DFT results

LaTi₂In₃ intermetallic (space group P4/mmm, #123)
functional: PET-OMat-S (machine-learned potential)
lowest optical-branch frequency at the BZ center (negative for an imaginary mode): 69.89 cm^-1

MgHfO₃ (magnesium hafnate) (space group R3c, #161)
functional: r2SCAN meta-GGA
lowest optical-branch frequency at the BZ center (negative for an imaginary mode): 159.9 cm^-1
orientation-averaged phonon thermal conductivity at 300 K: 12.20 W/(m K)
lattice contribution to the thermal conductivity normal to the c axis at 300 K: 11.54 W/(m K)
direction-averaged lattice contribution to the thermal conductivity at 300 K with every element isotopically pure: 12.30 W/(m K)

MoZr₂C₂N (space group P-3m1, #164)
functional: PET-OMAD-S (machine-learned potential)
lowest optical-branch frequency at the BZ center (negative for an imaginary mode): 149.2 cm^-1

BaAu₂ intermetallic (space group P6/mmm, #191)
functional: PBEsol+SOC
lowest optical-branch frequency at the BZ center (negative for an imaginary mode): 51.44 cm^-1

In6WO12 (space group R-3), -3% biaxial strain in the (0001) plane
functional: r2SCAN meta-GGA
lowest optical-branch frequency at the BZ center (negative for an imaginary mode): 98.10 cm^-1
relative permittivity εr (electronic contribution, averaged over directions): 4.761
long-wavelength refractive index n∞ averaged over polarisation directions: 2.182
refractive index difference ne − no: -0.068

lutetium tantalum sulfide (LuTaS₄) (space group C2/c, #15), +0.5% uniaxial strain along [001]
functional: HSE12+SOC
lowest optical-branch frequency at the BZ center (negative for an imaginary mode): 70.48 cm^-1

NbW₄Mo intermetallic (space group C2/m, #12), -1.5% uniaxial strain along [010]
functional: MACE-MPA-0 (machine-learned potential)
lowest optical-branch frequency at the BZ center (negative for an imaginary mode): 143.3 cm^-1

Zr₂TiCu intermetallic (space group P4/mmm, #123), +2% biaxial strain in the (100) plane
functional: r2SCAN meta-GGA
lowest optical-branch frequency at the BZ center (negative for an imaginary mode): 108.9 cm^-1

SrCuO6I (space group P312), +0.75% uniaxial strain along [1-100]
functional: HSE06 hybrid DFT
lowest optical-branch frequency at the BZ center (negative for an imaginary mode): 120.4 cm^-1

cesium sodium zinc fluoride (Cs₂NaZnF₆) (space group Fm-3m, #225), at 16 GPa
functional: vdW-DF-C09
lowest optical-branch frequency at the BZ center (negative for an imaginary mode): 95.89 cm^-1

Fe₂Se₃ (iron(III) selenide) (space group R-3c, #167)
functional: r2SCAN meta-GGA
lowest optical-branch frequency at the BZ center (negative for an imaginary mode): 128.4 cm^-1

sodium lithium oxide (NaLiO) (space group F-43m, #216)
functional: DFT (PBEsol)
lowest optical-branch frequency at the BZ center (negative for an imaginary mode): 292.6 cm^-1